Simulation summary

## V$_2$TiMoS$_8$ (Pmm2), cadmium substitutional on vanadium ($\mathrm{Cd_{V}}$) (site 2 of 2), 1 out of 4
rVV10 results
N(E) within ~0.4 eV of E$_F$: 0.577 states/eV per atom
spin polarization P close to the Fermi level: 22.53 %
M$_{tot}$ per cell: 4.234 μB
maximum spin magnetic moment on a single atom: 0.887 μB

## MgPt2Ni (I4/mmm)
EAM (force field) results
remark: doubtful: it relaxed to a cell whose proportions differ from the given one's by over 8%
shear modulus (VRH average): 44.60 GPa
VRH-averaged elastic modulus E: 123.9 GPa
elastic constant C$_{11}$: 227.3 GPa
elastic constant C$_{12}$: 198.6 GPa
elastic constant C$_{13}$: 159.3 GPa
elastic constant C$_{33}$: 202.2 GPa

## ScHf$_2$Zr$_3$N$_6$ (C2/m), (010) surface, 14.4 Å thick film
r2SCAN results
electron work function: 2.95 eV

## CsMnBiCl$_6$ (P312), (11-20) surface, 13.7 Å thick film
HSE06 results
net magnetization: 0.56 Bohr magnetons per atom